Simulation summary

r2SCAN predicts that cubic VMnFeSi (F-43m) has a formation energy of -0.4 eV per atom.

r2SCAN predicts that tetragonal BaSr8La3O12 (P4/mmm) has a formation energy of -2.9 eV per atom.

r2SCAN+rVV10 predicts that cubic MgAl2S4 (Fd-3m) has a formation energy of -1.4 eV per atom.

r2SCAN predicts that In2SeS (R3m) has a formation energy of -0.7 eV per atom.

PBEsol predicts that monoclinic YMn2H (C2/m) has a formation energy of 0.0 eV per atom.

r2SCAN0 predicts that triclinic Y2W3O12 (P-1) has a formation energy of -2.8 eV per atom. Experiment gives Y2W3O12 (Pbcn) a formation enthalpy of -4740 kJ/mol.

r2SCAN gives monoclinic Pb6ZrO8 (P21/c) a formation energy of -1.7 eV per atom.

HSE06+D3 predicts that monoclinic As2Te3 (C2/m) has a formation energy of 0.0 eV per atom. As measured, As2Te3 (C2/m) has a formation enthalpy of -9 kcal/mol (298 K).

r2SCAN predicts that ScTi2N3 (P63/mmc) has a formation energy of -2.0 eV per atom.

r2SCAN+U predicts that cubic Fe5O8 (P4332) has a formation energy of -1.6 eV per atom.

r2SCAN gives orthorhombic Ag3Au3In (Imm2) a formation energy of -0.1 eV per atom.

r2SCAN gives orthorhombic LaBi2 (Cmce) a formation energy of -0.9 eV per atom.

r2SCAN predicts that trigonal Na7CN2 (P-3m1) has a formation energy of -0.2 eV per atom.

r2SCAN+rVV10 predicts that monoclinic Ca9Zr5Sn4N18 (C2/m) has a formation energy of -1.3 eV per atom.

r2SCAN gives MgSc3S4 (Pm-3m) a formation energy of -1.9 eV per atom.

r2SCAN gives La2BiV3O12 (C2/c) a formation energy of -2.9 eV per atom.

HSE06 gives rhombohedral MgBe2O3 (R3m) a formation energy of -2.6 eV per atom.

r2SCANh gives Li5Sc4NbRh4CdSn5 (I-4) a formation energy of -0.8 eV per atom.

r2SCAN gives CaGaC3 (P63/mmc) a formation energy of -0.3 eV per atom.

r2SCAN predicts that monoclinic ordered Sn0.75Ge0.25 (C2) has a formation energy of 0.1 eV per atom.

r2SCAN predicts that Li2HfNbIrPtGa2 (R3m) has a formation energy of -0.8 eV per atom.

r2SCAN+rVV10 predicts that tetragonal Cu11CoIn4S16 (P-4m2) has a formation energy of -0.5 eV per atom.

r2SCANh gives orthorhombic NbVO4 (P21212) a formation energy of -2.9 eV per atom.

r2SCAN+rVV10 predicts that trigonal Sn4W7S14Cl8 (P3) has a formation energy of -1.0 eV per atom.

r2SCAN predicts that tetragonal ZnPdO2 (P42/mmc) has a formation energy of -1.1 eV per atom.

r2SCAN predicts that orthorhombic Hf3O3N2 (Cmcm) has a formation energy of -3.0 eV per atom.

vdW-DF3-opt2 gives tetragonal Li6GeSbS2 (I4/mmm) a formation energy of -0.9 eV per atom.

r2SCAN predicts that HgSnAs2 (I-42d) has a formation energy of 0.0 eV per atom.

r2SCAN predicts that trigonal Rb2BaCu (P-3m1) has a formation energy of 0.0 eV per atom.

r2SCAN gives tetragonal Hf2CN (P4/mmm) a formation energy of -1.6 eV per atom.

r2SCAN predicts that Pd3Ga (I4/mmm) has a formation energy of -0.5 eV per atom.

r2SCAN gives Cu3Zn2Ga (P3m1) a formation energy of -0.1 eV per atom.